Computed values

## BaWN3 [P1], neutral Ba vacancy (site 1 of 2), 30-atom cell, from the pure elements
DFT-PBEsol results
remark: doubtful: the cell isn't fully relaxed
energy of formation: 5.5 eV

## Sc5TeSe5 [P-1], neutral Se vacancy (site 2 of 3), 33-atom cell, from the pure elements
AM05 results
remark: doubtful: it includes the strain energy of another functional's geometry
energy of formation: 4.1 eV

## monoclinic GeC [P2/m, #10], neutral carbon vacancy (site 2 of 2), Ge-rich limit, 32-atom supercell
MACE-MPA-0+D3(BJ) (machine-learned potential) results
energy of formation: 1.9 eV

## trigonal Mg3Zn5S8 (magnesium zinc sulfide) [P3m1, #156], neutral zinc vacancy (site 3 of 5), 48-atom simulation cell, with respect to the elemental phases
r2SCAN+rVV10 results
energy of formation: 4.9 eV

## ScPtGe [Pnma], neutral Sc interstitial, 24-atom cell, from the pure elements
r2SCAN+SOC results
remark: doubtful: it includes the strain energy of another functional's geometry
energy of formation: 2.2 eV

## rhombohedral Mn2Pd4InSn intermetallic [R-3m, #166], neutral indium vacancy, 32-atom simulation cell, with respect to the elemental phases
SCAN+rVV10 results
remark: doubtful: it includes the strain energy of another functional's geometry
energy of formation: 2.4 eV

## trigonal CsRbHgF6 (cesium rubidium mercury fluoride) [P3m1, #156], neutral hydrogen interstitial, 27-atom simulation cell, with respect to the elemental phases
optB86b-vdW results
remark: doubtful: it includes the strain energy of another functional's geometry
energy of formation: -2.9 eV

## W2Mo2S5Te3 [P3m1], neutral S-on-Te antisite (site 2 of 3), 48-atom cell, from the pure elements
r2SCAN+rVV10 results
energy of formation: -1.5 eV

## tetragonal La2CoAl8 intermetallic [P4/mmm, #123], neutral antisite aluminum on the lanthanum sublattice, 33-atom simulation cell, with respect to the elemental phases
vdW-DF-cx results
remark: doubtful: it includes the strain energy of another functional's geometry
energy of formation: 2.5 eV

## trigonal Hf3ZrP4 (hafnium zirconium phosphide) [P3m1, #156], neutral antisite hafnium on the zirconium sublattice, 32-atom simulation cell, with respect to the elemental phases
MS-B86bl results
remark: doubtful: it includes the strain energy of another functional's geometry
energy of formation: 0.3 eV

## Rb2CdPb [Cmcm], neutral Rb vacancy, 32-atom cell, from the pure elements
DFT (LDA) results
remark: doubtful: it includes the strain energy of another functional's geometry
energy of formation: 1.3 eV

## cubic ScTaRuIr intermetallic [F-43m, #216], neutral tantalum vacancy, 32-atom simulation cell, with respect to the elemental phases
optB88-vdW results
remark: doubtful: it includes the strain energy of another functional's geometry
energy of formation: 0.9 eV

## YSc6GaN8 [Pmm2], neutral N interstitial, 32-atom cell, from the pure elements
r2SCAN+D3(BJ) results
remark: doubtful: it includes the strain energy of another functional's geometry
energy of formation: 1.8 eV

## tetragonal GeSi2 [P-4m2, #115], neutral silicon vacancy (site 2 of 5), Si-rich limit, 48-atom supercell
DFT-r2SCAN results
energy of formation: 3.3 eV

## orthorhombic In6GaN7 (indium gallium nitride) [Imm2, #44], neutral native indium interstitial, 28-atom simulation cell, with respect to the elemental phases
r2SCAN+D3(BJ)-ATM results
energy of formation: 5.8 eV

## tetragonal Rh5PdSe8 (rhodium palladium selenide) [I-4m2, #119], neutral antisite selenium on the rhodium sublattice (6-fold site), 28-atom simulation cell, with respect to the elemental phases
PET-OMAD-S (machine-learned potential) results
energy of formation: 1.3 eV

## Cu3AsS4 [P-43m], neutral S vacancy, 32-atom cell, from the pure elements
vdW-DF2 results
remark: doubtful: it includes the strain energy of another functional's geometry
energy of formation: 1.2 eV

## trigonal Cd5Zn3S7Se [P3m1, #156], neutral antisite selenium on the sulfur sublattice (site 7 of 7), 48-atom simulation cell, with respect to the elemental phases
vdW-DF3-opt2 results
remark: doubtful: it includes the strain energy of another functional's geometry
energy of formation: 0.3 eV

## monoclinic Ga2B3N5 [Cm, #8], neutral nitrogen vacancy (site 5 of 5), 30-atom simulation cell, with respect to the elemental phases
rMS-RPBEl results
remark: doubtful: it includes the strain energy of another functional's geometry
energy of formation: 4.2 eV

## L12 ScAl3 [Pm-3m], neutral Sc vacancy, 32-atom cell, Sc-rich
rSCAN results
remark: doubtful: it includes the strain energy of another functional's geometry
energy of formation: 2.6 eV

## tetragonal Zr2Pd9Cu intermetallic [P4/mmm, #123], neutral zirconium vacancy, 24-atom simulation cell, with respect to the elemental phases
DFT-PBEsol results
energy of formation: 5.4 eV

## monoclinic Y2ZrO5 (yttrium zirconium oxide) [C2/c, #15], neutral oxygen vacancy (site 2 of 3), 32-atom simulation cell, with respect to the elemental phases
AM05 results
remark: doubtful: it includes the strain energy of another functional's geometry
energy of formation: 6.8 eV

## rhombohedral SrCdSbBr [R-3m, #166], neutral native cadmium interstitial, 32-atom simulation cell, with respect to the elemental phases
MACE-MPA-0 (machine-learned potential) results
remark: doubtful: it includes the strain energy of another functional's geometry
energy of formation: 1.3 eV

## monoclinic CdHg2Zn3Te6 (cadmium mercury zinc telluride) [Cm, #8], neutral zinc vacancy (site 1 of 3), 36-atom simulation cell, with respect to the elemental phases
r2SCAN+D3(BJ)-ATM+SOC results
remark: doubtful: it includes the strain energy of another functional's geometry
energy of formation: 2.2 eV